DFT results

At the RPBE//r²SCAN+rVV10 level, the reaction Hf* + 4 F* + 3 SiBr4(g) → Hf vacancy + HfFBr3(g) + 3 SiFBr3(g) at a top Hf atom (originally bonded to 6 F; already out on the surface, 6.3 Å from its lattice site) on fluorinated monoclinic HfO2(-111), with 18.3 F per nm² (in a rebuilt form of the surface, 1.31 nm² cell) (remark: r2SCAN+rVV10 missed its lab check on which materials etch; the surface has many rebuilt forms, and lower ones may exist; the surface is metastable, as it has a lower form) shows an overall reaction energy per atom removed of 0.22 eV.

At the RPBE//r²SCAN+rVV10 level, the reaction Hf* + 4 F* + 3 iPrOH(g) → Hf vacancy + HfF(OiPr)3(g) + 3 HF(g) at a top Hf atom (originally bonded to 6 F) on HfF4(100) (1.52 nm² cell) (remark: r2SCAN+rVV10 missed its lab check on which materials etch) shows an overall reaction energy per atom removed of 2.36 eV.

At the ωB97M-V//r²SCAN+rVV10 level, the etch reaction CuCl(s) + DME(g) → CuCl(DME)(g) (DME = 1,2-dimethoxyethane) of bulk CuCl [F-43m] (remark: only r2SCAN+rVV10 has a lab check's verdict) shows an overall reaction energy per atom removed of 0.87 eV.

According to RPBE//r²SCAN+rVV10, the reaction Ba* + 2 F* + PMe3(g) → Ba vacancy + BaF2(PMe3)(g) at a top Ba atom (originally bonded to 7 F) on BaF₂ surface with (111) orientation (1.48 nm² supercell) (remark: not checked against measurements) has an overall reaction energy per atom removed of 3.96 eV.